formula, space group, functional, magnetic moment [μB per atom]
Ti-Mo-Ni compound TiMoNi6, P-6m2, r2SCAN, 0.00
strontium gallium hafnium nitride Sr2GaHf2N5, P3m1, r2SCAN, 0.00